{"compound": "amorphous WO3 with 4.1 OH per nm² (a model of tungsten's native oxide)", "system": "HfCl4 adsorbed on a full inhibitor layer of acetic acid (bound by AcOH + OH* → C2H3O2* + H2O; 3.4 per nm²), 1.46 nm² cell", "method": "transition-state theory on HSE06-D3(BJ)//r2SCAN+rVV10", "remark": "not checked against measurements; one patch of a glass that a learned potential made; with estimated vibrations", "Arrhenius activation energy Ea,des for desorption of the intact molecule, T = 250 °C [eV]": 1.40, "lg(k_des/s⁻¹), molecular desorption, T = 150 °C": 1.6, "lg(k_des/s⁻¹), molecular desorption, T = 250 °C": 4.8, "lg(k_des/s⁻¹), molecular desorption, T = 350 °C": 6.9}
{"compound": "splitting of surface-bound HCl into adsorbed chlorine and hydrogen atoms on Co/Si-terminated CoSi2(110)", "method": "harmonic transition-state theory on RPBE//rev-vdW-DF2", "base-10 logarithm of the forward reaction rate constant in s⁻¹ at 200 °C": 11.7, "base-10 logarithm of the forward reaction rate constant in s⁻¹ at 300 °C": 11.7, "base-10 logarithm of the forward reaction rate constant in s⁻¹ at 400 °C": 11.7, "log10 of the backward rate constant in site⁻¹ s⁻¹ at 300 °C and unit coverages": 5.0, "log10 of the reactive sticking coefficient at 300 °C": -3.4}
{"compound": "baddeleyite-type HfO2", "system": "interstitial Ni, with the pure elements as reservoirs", "method": "HSE06", "remark": "a lower state may be missing; a hybrid suits this metal reservoir poorly; not checked against measurements", "defect formation enthalpy with the Fermi energy at midgap [eV]": 1.49, "defect charge state q (EF at midgap) [e]": 1, "energy of formation for net charge +3 with the electron chemical potential at the VBM [eV]": -4.48, "energy of formation for net charge +2 with the electron chemical potential at the VBM [eV]": -4.05, "energy of formation for net charge +1 with the electron chemical potential at the VBM [eV]": -1.35, "energy of formation for net charge 0 with the electron chemical potential at the VBM [eV]": 3.20}
{"compound": "amorphous InGaZnO4 of low density (5.53 g/cm³)", "system": "Zn atom (neighbours O at 1.98, 2.05, 2.08 and 2.09 Å; H at 1.75 Å; nearest metal Ga at 3.03 Å; 1.75 Å from the defect) at interstitial H (charge -1; as H on metal; nearest metals Zn at 1.8 Å, In at 1.9 Å, Ga at 2.6 Å, Zn at 2.7 Å and Ga at 3.4 Å)", "method": "HSE06 on r2SCAN geometries", "remark": "such values missed their lab check; a learned potential made the glass; usually not the lowest form at this charge", "electric quadrupole interaction constant C_Q(⁶⁷Zn) [MHz]": 19.4, "η (EFG)": 0.43}
{"compound": "oxygen vacancy near the a-HfO2/a-In3GaZn2O8 interface", "system": "6.4 Å into the amorphous In3GaZn2O8 from interface 1, total charge +2, reaction: H in the O vacancy + H on a nearby anion → the vacancy + H2", "method": "HISS", "remark": "one path at one site in one model; the reactants have a lower arrangement; not checked against measurements", "Ea (forward) [eV]": 1.21, "ΔE = E_final − E_initial [eV]": 0.31}
{"compound": "Al3Nb", "space_group": "I4/mmm", "system": "randomly placed Nb atoms on Al sites, D022 structure, 6.2 per 100 lattice sites, or 8% of the Al sites", "method": "PBEsol", "shortest Nb–Nb distance [Å]": 2.57, "shortest Nb–Al distance [Å]": 2.65, "shortest Al–Al distance [Å]": 2.66}
{"compound": "borophosphosilicate glass with three B and two P to 14 Si (modelled as Si28B6P4O75)", "system": "reaction P=O + H2O → P(OH)-OH of one molecule with one P=O bond, at one 1.45 Å bond picked as typical, with the attacked P bonded to O at 1.45, O at 1.56, O at 1.57 and O at 1.61 Å, and the double bond's O to 1 P", "method": "PBE0-D3(BJ) on r2SCAN+rVV10 geometries", "remark": "the same calculation in r2SCAN+rVV10 missed its lab check on reaction energies; the glass is a bond-switching model", "ΔrE relative to the infinitely separated molecule and glass, negative if exoergic [eV]": -0.04}
{"compound": "amorphous In-Ga-Zn-O (In:Ga:Zn = 2:2:1)", "system": "In atom (bonded to 6 O; 3.95 Å from the defect) at interstitial H (charge +1; as a hydroxyl; nearest metals Zn at 2.5 Å, Zn at 2.6 Å, Ga at 2.7 Å, In at 2.7 Å and In at 2.9 Å)", "method": "r2SCAN", "remark": "such values missed their lab check, which had only other elements; a learned potential made the glass", "¹¹⁵In NQCC (C_Q) [MHz]": 136, "η (EFG)": 0.45}
{"compound": "chain-C6 adsorbed on Ir(211)", "system": "chain-C6: a chain of bare carbon atoms", "method": "r2SCAN+rVV10//rev-vdW-DF2", "remark": "the same calculation in rev-vdW-DF2 missed its lab check", "formation energy ΔEf with respect to gaseous CH4 and H2 [eV]": 9.87}
{"compound": "third transition state in the aqueous cleavage of the Si-Si bond of Si(OH)3-SiH3 (a cluster model of silicon) by OH⁻", "system": "no further explicit waters, etchant at 1 mol/L, associative path; at this point: H transfer", "method": "B3LYP-D4/C-PCM", "interatomic distance r(Si-Si) for the bond to the departing group [Å]": 4.084, "imaginary-mode frequency νi (magnitude) [1/cm]": 1138}
{"compound": "polar orthorhombic (Pca21) HfO2 with Sc on 6.25% of the cation sites and compensating vacancies on 1.56% of the O sites", "system": "(111) film at +2% biaxial strain, one quasi-random Hf30Sc2O63 cell, single domain, axis 1 the long one and 3 along the polarization as counted from fluorite", "method": "r2SCAN", "remark": "not checked against measurements", "piezoelectric tensor component e33 [C/m2]": -1.35, "piezoelectric tensor component e31 [C/m2]": -3.00, "piezoelectric tensor component e32 [C/m2]": -1.77, "piezoelectric tensor component e15 [C/m2]": -0.50, "piezoelectric tensor component e24 [C/m2]": 0.59}
{"compound": "oxygen solute at the Σ9 (221)[1-10] coincidence-site-lattice symmetric tilt boundary in bcc molybdenum", "system": "one solute atom per 0.89 nm²", "method": "RPBE", "remark": "only its sign in r2SCAN was checked against measurements", "Rice-Wang ΔW_sep per solute, most favorable free-surface site on either side of the fracture (< 0 embrittling) [eV]": -1.34}